Computed values

Task: estimate the PBEsol+D3(BJ) result for a 2D slab of BiSbTe$_{3}$ (R3m, No. 160) (3 layers) (remark: doubtful).
Answer: ionization energy 4.70 eV

Q: What does HSE06@PBE give for a 2D slab of InGaSeTe (remark: doubtful)?
A: The ionization energy is 5.17 eV.

Q: What does PBEsol give for a B$_{3}$AlP$_{2}$As$_{2}$(0 1 0) slab (Cm, No. 8) (6.8 Å film)?
A: The ionization energy is 5.19 eV.

Task: estimate the PBEsol result for the (101) surface of Hf2N2O (I4/mmm) (11.2 Å film).
Answer: ionization energy 5.05 eV

Q: What does r2SCAN give for a 2H-AlN(10-10) slab (10.8 Å film)?
A: The ionization energy is 5.80 eV.
Experiment gives AlN (P63mc) an ionisation energy of 9.5 eV (air-exposed epitaxial film, unchanged after sputter and anneal, synchrotron ARUPS).

Q: What does HSE06 give for the (11-20) surface of InGa2Sb3 (P3m1) (8.8 Å film)?
A: The ionization energy is 4.95 eV.

Task: estimate the HSE06 result for the (11-20) surface plane of α-alane (AlH$_{3}$) (6.6 Å film).
Answer: ionization energy 6.97 eV

Task: estimate the HSE06 result for a tetragonal GeS$_{2}$(1 1 0) slab (I-42d, No. 122) (5.9 Å film).
Answer: ionization energy 7.35 eV